Computed values

Compound & Space group & Method & Remark & Enthalpy of formation [eV per atom] \\
\hline
tetragonal LaTi₂AlC & P4/mmm, No. 123 & PET-OMat-S (machine-learned potential) & - & -0.17 \\
tetragonal YRuZnSi₂ & I4̄m2, No. 119 & HSE & doubtful: it includes the strain energy of another functional's geometry & -0.68 \\